bare a-HfO₂ surface, C atom (in C5H7O2; bonded to 3 H and C; one of 2 alike) of reacted acetylacetone (enol) (split into C5H7O2 (on Hf) and H (on O)), coverage 0.84 per nm² | PBEsol ΔSCF on r2SCAN+rVV10 geometries (remark: not checked against measurements; one small patch, and a learned potential made the glass; other products may be lower) | core-level C 1s binding-energy shift relative to C bonded to 3 H and C in gaseous Hacac, a mean over 2 such atoms: -0.09 eV
amorphous Ga-Zn-O with Ga:Zn = 1:2, O atom (bonded to 4 Zn at 1.89 to 2.12 Å), defect-free, quenched sample 4 | LAK on r2SCAN geometries (remark: such values missed their lab check; a learned potential made the glass; the sign means little, as η is near 1) | ¹⁷O quadrupole coupling C_Q (eQV_zz/h): 2.01 MHz
tungsten carbide (P6̄m2), interstitial tantalum diffusion | optB86b-vdW on r2SCAN geometries (remark: not checked against measurements) | energy of the true interstitial relative to the lowest-energy configuration, in which it occupies a host site: 0.89 eV
monoclinic zirconia (P2₁/c), tin on the zirconium site (Sn(Zr)), charge -1, spin 1/2, about C1 symmetry, nucleus: Sn with 6 O at 2.07 to 2.37 Å, part of the defect and with the most spin | DFT-HSE06 (remark: this charge is never the stable one; the isotropic part lacks core polarization) | tin-119 hyperfine tensor eigenvalue with the smallest absolute value: -24830 MHz | principal ¹¹⁹Sn hyperfine coupling constant of intermediate magnitude: -24839 MHz | largest-magnitude ¹¹⁹Sn A-tensor principal component: -25031 MHz
adsorbate-free Co(0001) surface, ordered monolayer of the thiol C18H38S (R-SH → RS* + ½ H2, R = octadecyl), 3.81 molecules per nm², 1 per cell | rev-vdW-DF2 (remark: not checked against measurements; uncertain by about 0.2 μB) | adsorption-induced change in the spin magnetic moment of the ferromagnetic slab: -0.5 μB per molecule
Br:CdSe in the wurtzite (P6₃mc) structure at [Br] = 4.9×10²⁰ cm⁻³, i.e. 2.78% of the Se sites, periodic array of neutral dopants, at the undoped r2SCAN+rVV10 lattice, no spin-orbit coupling | HSE06 on r2SCAN geometries (remark: not checked against measurements) | cell volume times rms matrix element of the dopant potential between conduction states separated by 0.45 Å⁻¹ and lying 0.98 eV from the band edge: 38 eV Å³
gas-phase dissociative electron attachment e⁻ + ScH(NMe2)2 → Sc(NMe2)2 + H⁻ | ωB97M-V//ωB97X-D3(BJ) (remark: not checked against measurements) | thermochemical threshold at 0 K: 2.52 eV
h-boron nitride, carbon-carbon pair (C(N)–C(B)), at the measured lattice, charge +1, spin 1/2, about C2v symmetry, nucleus: B with 3 N at 1.43 to 1.48 Å, 3.78 Å from the atom with the most spin, mean of 2 alike | DD-PBE0 on HSE06 geometries | ¹¹B isotropic HFCC: -3.81 MHz | ¹¹B anisotropic hyperfine constant b (A∥ = a + 2b): 0.63 MHz | e²qQ/h for ¹¹B: 3.63 MHz | spin density integrated over the atom's Voronoi cell: -0.003 electrons
free-standing Hf₀.₅Zr₀.₅O₂ slab (parent phase: monoclinic P21/c, orientation: (001), cation layers: 6), Hf and Zr in alternate planes, 2×1 cell, bare, doped with 1 La for Hf and 1 F for O per 53 Å² cell, dopants in the middle layers | r2SCAN on r2SCAN+rVV10 geometries (remark: not checked against measurements) | E_sol(La), hexagonal La₂O₃ and HF consumed, monoclinic HfO₂ and H₂O released: -0.522 eV per La
vanadium aluminum carbide (P6₃/mmc), gallium diffusion via vacancies, on Al's site, paired with a vacancy of Al | DFT-r2SCAN | Ga magnetic moment in the lowest-energy configuration: 0 μ_B | defect relaxation volume in the ground state: -1.5 Å³ | minimum Ga-V distance in the ground state: 2.67 Å | minimum Ga-Al distance in the ground state: 2.80 Å
(101) surface of α-cristobalite SiO₂ with 4.9 Q³ silanols/nm², band of the O-H stretch of OH bonded to Si (the higher in wavenumber of 2 such; one mode per cell) at the reacting site after the step Y-O-H* + HfCl4 → Y-O-HfCl3* + HCl (earlier: YCp3 binds at O-H and loses Cp as CpH, then H2O replaces the grafted group's Cp with OH, releasing CpH (twice)), 1.6 nm² cell | DFT-PBEsol (remark: not checked against measurements; another conformer than in r2SCAN+rVV10; one OH had gained or lost an atom beforehand, which the equation doesn't show; the product may have lower forms; rough, from few k-points) | infrared band strength per cell, summed over the two in-plane axes: 11 km/mol
titanium monosilicide (Pnma), Br bound to the Ti vacancy, Br next to 4 Si and 4 Ti, host Si displaced off the lattice sites | DFT-r2SCAN | q_Bader(Br): -0.80 e | Bader atomic volume of bromine: 20.2 Å³
antipolar Pbca phase of ZrO₂ with Nd substituted on 6.25% of the cation sites and 1.56% of the O sites vacant for charge compensation, clamped to the polar phase's (001) plane at -2% biaxial strain, in its own lowest orientation, one quasi-random Zr30Nd2O63 cell | DFT (LDA) (remark: not checked against measurements) | pseudocubic lattice parameter, shortest axis: 4.938 Å | second-longest pseudocubic lattice parameter: 5.129 Å | maximum pseudocubic lattice parameter: 5.242 Å
gaseous Se(tBu)2, name: bis(tert-butyl)selenium | ωB97M-V//ωB97X-D3(BJ) (remark: not checked against measurements; spin-contaminated; the ion is at best metastable) | VDE (anion optimizes to a loose complex of fragments): 2.08 eV
Si(100)-(2×1), with one NH2 and one H on each dimer, and every NH2 on the same side of the row, Si atom (bonded to 4 F, and to N of the surface) of intact adsorbed SiF4, coverage 0.85 per nm² | r2SCAN on r2SCAN+rVV10 geometries | atoms-in-molecules (AIM) charge on Si in the ground state: 3.26 e | Bader charge of Si with the core hole (hole charge included): 3.46 e | screening electrons gained by the adsorbate with the core hole (Bader count, which overstates charge transfer): 0.31
MgO (Fm-3m), B on Mg's site next to Ti on Mg's site, charge +2, spin 1/2, about C1 symmetry | PBEsol on HSE06 geometries | net spin magnetization summed over all B sites: 0.00 electrons | net spin magnetization summed over all Mg sites: 0.02 electrons | net spin magnetization summed over all O sites: 0.12 electrons | net spin magnetization summed over all Ti sites: 0.85 electrons
surface reaction CH₃OH* → CH₂OH* + H* on the (0001) face of ruthenium at an initial methylcyclopentadienyl (MeCp) coverage of 1.9 nm⁻², 1.59 nm² cell | RPBE//rev-vdW-DF2 (remark: any barrier to entering the layer is left out) | transition-state level on the energy profile, with the gas-phase reactant as zero: 0.95 eV
reaction MoO(acac)2* → MoO(acac)* + acac* on Mo(111), acac: acetylacetonate | rev-vdW-DF2 (remark: the saddle has no imaginary mode on a rigid slab; the barrier may be far too high, as the path may not begin at the reactant's lowest pose; DFT didn't follow the whole path) | Mo–O distance in the transition state, breaking bond: 2.37 Å | net Bader charge on the adsorbate in the activated complex: -3.26 e | change in forward activation energy on including zero-point energy: -0.07 eV
Si₃N₄/Si(111) stack, N atom (bonded to 1 H at 1.01 Å and 2 Si at 1.76 to 1.77 Å; 2.4 Å from the defect's centre; 1.2 Å into the amorphous Si3N4 from the interface) at an N vacancy (charge -1; 2.2 Å into the amorphous Si3N4 from the interface) in a stack | r2SCAN ΔSCF on HSE06 geometries (remark: atoms' shifts narrowly missed their lab check; one small model of the interface) | N 1s binding energy shift relative to the average inside the defect-free amorphous Si₃N₄: 0.07 eV
amorphous Ga-Zn-O with Ga:Zn = 1:5, Zn atom (bonded to 4 O; 2.40 Å from the defect) at interstitial H (charge -1; as a hydroxyl; nearest metals Zn at 2.3 Å, Zn at 2.3 Å, Ga at 2.4 Å, Zn at 2.4 Å and Zn at 2.6 Å) | HSE06 on r2SCAN geometries (remark: such values missed their lab check; a learned potential made the glass; it may ionize in a larger cell; metals trap two of the electrons, and in HSE06 such forms are almost never as stable as charge +1) | electric quadrupole interaction constant C_Q(⁶⁷Zn): 15.6 MHz
amorphous oxide with a metal composition of In:Ga:Zn = 2:1:3, O atom (bonded to 2 In, 1 Ga and 1 Zn; 3.05 Å from the defect) at interstitial H (charge -1; as a hydroxyl; nearest metals Zn at 2.4 Å, Zn at 2.5 Å, Ga at 2.5 Å, In at 2.8 Å and Ga at 3.0 Å) | HSE06 on r2SCAN geometries (remark: such values missed their lab check; a learned potential made the glass; metals trap two of the electrons, and in HSE06 such forms are almost never as stable as charge +1; includes a lasting rearrangement of the glass) | ¹⁷O quadrupole coupling C_Q (eQV_zz/h): 2.66 MHz
alpha-alumina (R3̄c), niobium on the aluminum site (Nb(Al)), charge +1, spin 1/2, about C1 symmetry, nucleus: Nb with 6 O at 1.90 to 2.09 Å, part of the defect and with the most spin | PBEsol on HSE06 geometries (remark: not checked against measurements) | ⁹³Nb NQCC: -90.5 MHz
2H-phase MoS₂ (P63/mmc) with 6.25% substitution of F for S (dopant density 2.3×10²¹ cm⁻³), bulk layered crystal, periodic array of neutral dopants, at the undoped r2SCAN+rVV10 lattice, site symmetry m, no spin-orbit coupling | r2SCAN on r2SCAN+rVV10 geometries (remark: not checked against measurements; another form is close in energy, and other methods may prefer it) | computed majority-spin in-gap impurity band centroid above the valence band edge: 0.21 eV | computed E_min − E_VBM for the majority-spin impurity band in the gap: 0.08 eV | computed upper edge of the majority-spin impurity band in the gap, measured from the valence band maximum: 0.38 eV | in-gap impurity band filling (majority spin): 100 % | in-gap IB weight on F (majority spin, ↑): 6 % | percentage of the dopant-induced majority-spin band in the gap residing on the atoms next to fluorine: 75 %
gas-phase ion-pair formation e⁻ + MgCp(NHMe) → MgCp⁻ + NHMe⁺ (rearranged) + e⁻ | CCSD(T)//ωB97X-D3(BJ) (remark: not checked against measurements) | thermochemical threshold at 0 K: 8.22 eV
interstitial oxygen in amorphous indium gallium oxide (In:Ga = 1:5), at a site where it rests at charge 0 as a peroxide ion, with O bonded to Ga at 2.00 Å, Ga at 2.09 Å, and O bonded to Ga at 1.87 Å, Ga at 1.99 Å, Fermi level at the conduction band minimum, against ½O2 | DFT-r2SCAN (remark: a learned potential made the glass; not checked against measurements, and a related check on crystals missed; one site in one model) | E^f (q = -2): -1.38 eV
one adsorbed Re atom on the bare (101̄0) surface of GaN | r2SCAN+rVV10 (remark: this method missed its lab check on metal adatoms; a lower site may have been missed; one such structure, met by chance) | adsorption energy vs. the gas-phase atom in the incorporated or restructured geometry: -3.543 eV
substitutional Zr on the Ti site in amorphous Ti₄₂Si₈N₅₀, mean over sites | RPBE on r2SCAN geometries (remark: not checked against measurements; a learned potential made the glass) | E_sub with μ_Zr and μ_Ti set to the bulk elements: 0.10 eV
unsupported (101̄0) film of hexagonal (P-3m1) La₂O₃, 5 cation layers thick, indexed on a 3.9 × 3.9 × 6.1 Å cell, bare | r2SCAN+rVV10 (remark: not checked against measurements) | mean bond distance from O to its 2 nearest-neighbor cations at the surface where the vacuum level is lower: 2.22 Å | average Bader charge QB of oxygen with 2 neighbouring cations at the face where the vacuum level is lower: -1.35 e | mean bond distance from O to its 4 nearest-neighbor cations at the surface where the vacuum level is lower: 2.47 Å | average Bader charge QB of oxygen with 4 neighbouring cations at the face where the vacuum level is lower: -1.39 e
ZrSiO4 (I41/amd), La on Zr's site next to a vacancy of O, charge 0, spin 1/2, about Cs symmetry, nucleus: Si with 3 O at 1.61 to 1.62 Å, with the most spin | PBEsol on HSE06 geometries (remark: this charge is never the stable one) | spin density integrated over the atom's Voronoi cell: 0.507 electrons
one O atom on free-standing monolayer h-BN with a four-atom hole (one N and its three neighbours) whose 6 rim atoms are replaced by O, where it lands | r2SCAN+rVV10 | highest harmonic wavenumber of the guest with the sheet frozen: 758 cm-1 | harmonic vib. freq. of the guest (2nd highest, frozen host): 677 cm-1 | fixed-sheet ν̃_harm of the 3rd highest guest mode: 406 cm-1
rutile SnO2 (P42/mnm), Cr on Sn's site, charge +2, spin 1, about C2v symmetry, nucleus: O with 2 Sn at 2.21 Å and 1 Cr at 2.26 Å, 2.26 Å from the atom with the most spin | PBEsol on HSE06 geometries | a_iso(¹⁷O): -9.96 MHz | A_dip(¹⁷O) (A∥ = A_iso + 2A_dip): -37.3 MHz | ¹⁷O NQCC: -3.78 MHz | spin density integrated over the atom's Voronoi cell: 0.523 electrons
reaction Cu(CH₃CH(CH₂)CH₃)* → Cu* + CH₃CH(CH₂)CH₃* on Al/Cu-terminated θ-CuAl₂(101) | RPBE//rev-vdW-DF2 (remark: a bond is so stretched that an adsorbate may be little more than its pieces; the surface itself rearranges; only an estimate, as no saddle converged; the top lies below the separated reactants or products) | activation barrier relative to the adsorbed reactant: -0.15 eV